* elemental ruthenium (Ru) (Fm-3m), Ir substituting for Ru at an intrinsic stacking fault (ISF) on (111): r2SCAN (VASP) relaxation volume (far from the fault) 0.6 Å³
* gas-phase dissociative ionization e⁻ + SiMe3(nPr) → SiMe2(nPr) + CH3⁺ + 2 e⁻: PBE0-D3(BJ)//ωB97X-D3(BJ) (remark: not checked against measurements) thermochemical threshold energy at 0 K 13.79 eV
* the reaction Ti(NH2)(HF)F* → Ti(NH2)F* + HF* on N/Ti-terminated TiN(100): RPBE//rev-vdW-DF2 (remark: freeing the products takes more than this barrier; a reactant or product has no intact minimum) activation barrier from the adsorbed reactant 0.06 eV
* pseudomorphically strained Ir thin film on an adsorbate-free TiC(100) substrate: rev-vdW-DF2 (remark: the same calculation in r2SCAN+rVV10 missed its lab check on wetting) energy per atom to add monolayer 1 from the unstrained bulk metal (negative if it wets) 0.85 eV, energy per atom to add monolayer 2 from the unstrained bulk metal 0.29 eV, energy per atom to add monolayer 3 from the unstrained bulk metal 0.47 eV, change in surface energy from the first monolayer, against the bulk metal 1.47 J/m², binding energy per atom of the first monolayer against free atoms (positive if bound) 6.85 eV
* low-density amorphous InGaZnO<sub>4</sub> (5.24 g/cm³), O atom (bonded to 1 In, 1 Ga and 1 Zn at 1.84 to 2.12 Å), non-defective cell, melt-quench realization 1: HSE06 on r2SCAN geometries (remark: such values missed their lab check; a learned potential made the glass; the sign means little, as η is near 1) quadrupole coupling C_Q of ¹⁷O 4.33 MHz
* outward diffusion of C at the Al-terminated θ-CuAl2(001) surface, 1.4 C atoms/nm², from its most stable site 2.15 to 4.3 Å deep to that up to 2.15 Å deep: RPBE on rescaled rev-vdW-DF2 geometries (remark: not checked against measurements) overall barrier (without zero-point energy) 0.53 eV
* bare (111) face of copper, bis(ethylcyclopentadienyl)ruthenium adsorbed on a full inhibitor layer of iodoethane (bound by EtI → C2H5* + I*; 2.7 per nm²), less one molecule per cell,, supercell area of 1.48 nm²: transition-state theory on optB88-vdW//r2SCAN+rVV10 (remark: not checked against measurements; with estimated vibrations) Arrhenius activation energy of molecular desorption (250 °C) 1.12 eV, log10 of the rate constant of molecular desorption in s⁻¹ (150 °C) 4.9, log10 of the rate constant of molecular desorption in s⁻¹ (250 °C) 7.5, log10 of the rate constant of molecular desorption in s⁻¹ (350 °C) 9.2
* polar Pca2₁ phase of HfO<sub>2</sub> with 6.25 cat.% Mg and compensating vacancies on 3.12% of O sites, (001) film, 0% epitaxial strain, one Hf<sub>30</sub>Mg<sub>2</sub>O<sub>62</sub> SQS supercell: r2SCAN+rVV10 mean Bader charge of Mg 1.77 e, mean Bader charge of Hf 2.72 e, mean Bader charge of O -1.38 e
* the aqueous reaction HF + Si(OH)3(OSiF2(OSi(OH)3)) → Si(OH)4 + Si(OH)3(OSiF3), undissociated molecules at 1 mol/L in pure water, no explicit solvent: ωB97M-V/SMD//B3LYP-D4 (remark: checked against only a few measurements; the continuum hydrates HF too weakly) Gibbs energy of reaction at 25 °C -17.3 kJ/mol, electronic energy of reaction 5.7 kJ/mol
* NH<sub>2</sub>- and NH-covered beta-phase Si<sub>3</sub>N<sub>4</sub>(0001) (6.0 and 6.0 per nm², respectively), C atom (in C2H7AlN; bonded to 3 H and C) of the adsorbed product of the step N-AlEt2* + NH3 → N-AlEt(NH2)* + C2H6 (earlier: AlEt3 monomer binds at N-H and loses Et as C2H6), θ = 0.67 nm⁻²: r2SCAN ΔSCF on r2SCAN+rVV10 geometries (remark: its lab check passed, but had no case like this; the product may have lower forms) core-level C 1s binding energy (from the vacuum level of the adsorbate-free surface, calibrated to one measured line) 289.00 eV
* alpha-quartz silicon(IV) oxide (P3<sub>2</sub>21), defect pair of substitutional tin on the silicon site and substitutional carbon on the oxygen site, charge -1, spin 1/2, about C1 symmetry, nucleus: O with 1 Si at 1.58 Å and 1 Sn at 1.96 Å, 3.31 Å from the atom with the most spin: DFT-HSE06 principal ¹⁷O hyperfine value (smallest in size) -7.18 MHz, principal ¹⁷O hyperfine value (middle in size) -7.19 MHz, principal ¹⁷O hyperfine value (largest in size) -13.4 MHz, core-polarization part of the isotropic ¹⁷O hyperfine coupling 1.37 MHz
* cobalt metal (Co) (Fm-3m), suspended (111)-oriented film, 1.8 nm in thickness,, 9 ML thick: RPBE on rescaled PBEsol geometries (remark: a lower magnetic state may have been missed) density of states at the Fermi level 1.23 states/(eV atom)
* the gas-phase ion-pair formation e⁻ + TaH2Cl → TaH2⁺ + Cl⁻ + e⁻: B2GP-PLYP-D3(BJ)//ωB97X-D3(BJ) (remark: not checked against measurements) thermochemical threshold energy at 0 K 9.10 eV
* bare W(110), reaction Ru(acac)2(CO)2 → C12H13O6Ru* + H* (by C-H scission; Ru(acac)2(CO)2 = bis(acetylacetonato)dicarbonylruthenium), 1.48 nm² cell, gas at 10 Pa: transition-state theory on r2SCAN+rVV10 (remark: this method missed its lab check on sticking probabilities; a lower path may exist; crowded by its periodic images; the adsorbed molecule has a nearly broken bond) Arrhenius activation energy of the reaction from the adsorbed state (250 °C) 1.59 eV, log10 of the prefactor of the reaction from the adsorbed state in s⁻¹ (250 °C) 13.5, log10 of the rate constant of the reaction from the adsorbed state in s⁻¹ (250 °C) -1.9
* amorphous HfO<sub>2</sub> with 6.7 OH groups/nm², Cl atom (bonded to Hf; accepting an H bond from O; one of 3 alike) of intact adsorbed HfCl4, θ = 0.84 nm⁻²: HSE06 ΔSCF on r2SCAN+rVV10 geometries (remark: not checked against measurements; one small patch, and a learned potential made the glass) core-level Cl 2p3/2 binding-energy shift (relative to Cl bonded to Hf in gaseous HfCl4) -3.04 eV
* the reaction NHNH* → NHN* + H* on Ir(211): harmonic transition-state theory on rev-vdW-DF2 (remark: this method missed its lab check on barriers) log10 of the forward rate constant in s⁻¹ (200 °C) 2.5, log10 of the forward rate constant in s⁻¹ (300 °C) 4.4, log10 of the forward rate constant in s⁻¹ (400 °C) 5.7, log10 of the backward rate constant in s⁻¹ (300 °C, per site at unit coverages) 2.0, log10 of the reaction probability per collision from the gas (300 °C) 0.0
* Mo–Tc pair (neutral atoms, isolated), unrestricted formalism, lowest electronic state obtained: scalar-relativistic r2SCAN net number of unpaired spins (1.6 Å apart) 1
* WOI<sub>2</sub> adsorbate on the silicon-terminated (112) face of tetragonal-phase WSi<sub>2</sub>: rev-vdW-DF2 (remark: this method missed its lab check; the surface itself rearranges; some starts fell apart, so it may be short-lived) adsorption energy (negative if bound) -4.73 eV, formation energy (against W(s), HI(g), H2O(g) and H2(g)) -3.22 eV
* Rh(C<sub>2</sub>H<sub>5</sub>)(CO)<sub>2</sub>* + H* → Rh(CO)<sub>2</sub>* + C<sub>2</sub>H<sub>6</sub>* on RhAl(110) (Al/Rh termination): r2SCAN+rVV10//rev-vdW-DF2 (remark: the same calculation in rev-vdW-DF2 missed its lab check) activation barrier from the separately adsorbed reactants 0.54 eV
* clean Si(111)-2×2 with adatoms, band of the Si-Si stretch of SiH3 bonded to Si (mixed with the Si-Si stretch of SiH2 bonded to two Si; motion of the slab's own bonds; one mode per cell) at the reacting site after the step Si2H6(g) → Si2H5* + H* (at an adatom and the nearest rest atom (bare Si and bare Si)), simulation cell of 1.5 nm²: r2SCAN+rVV10 (remark: not checked against measurements; this method's intensities are noisy on Si and Ge, and weak ones by twofold or more; the product may have lower forms) infrared intensity (per cell, field normal to the surface) 0.6 km/mol
* amorphous mixed oxide of indium, gallium and zinc in the atomic proportions 2:1:3, In atom (bonded to 6 O; 3.51 Å from the defect) at an O vacancy holding one H (charge +1; as H on metal; the missing O was bonded to 1 In and 2 Zn; nearest metals Zn at 2.0 Å, Zn at 2.2 Å, In at 2.5 Å, Zn at 3.0 Å and In at 3.1 Å): HSE06 on r2SCAN geometries (remark: such values missed their lab check, which had only other elements; a learned potential made the glass) quadrupole coupling C_Q of ¹¹⁵In 222 MHz
* N substituting for Zr in an isolated β-ZrNCl monolayer: r2SCAN+rVV10+SOC (remark: one charge is never the lowest in HSE06 (negative U); such values missed their lab check) transition level above valence band (+1/0) 1.34 eV, transition level below conduction band (+1/0) 0.85 eV, transition level relative to the vacuum level (+1/0) -5.60 eV, transition level above valence band (0/-1) 0.81 eV, transition level below conduction band (0/-1) 1.38 eV, transition level relative to the vacuum level (0/-1) -6.14 eV
* K–Co pair (neutral atoms, isolated), lowest electronic state found, relative to the separated-atom limit: scalar-relativistic PBE0 (remark: not checked against measurements) interaction energy (1.8 Å apart) 1.817 eV, interaction energy (2 Å apart) 0.612 eV, interaction energy (2.2 Å apart) -0.123 eV, interaction energy (2.4 Å apart) -0.580 eV
* C atom at an interstitial site inside a suspended 2H-MoTe<sub>2</sub> monolayer: DFT-HSE06 (remark: such values missed their lab check) transition level above valence band (+2/+1) -0.10 eV, transition level below conduction band (+2/+1) 1.67 eV, transition level relative to the vacuum level (+2/+1) -5.31 eV, transition level above valence band (+1/0) 0.23 eV, transition level below conduction band (+1/0) 1.34 eV, transition level relative to the vacuum level (+1/0) -4.99 eV